First-principles data

## tetragonal HfTiNbSn (No. 99), (110)-oriented surface, film 4.9 angstroms in thickness
DFT-PBEsol results
vacuum work function: 4.46 eV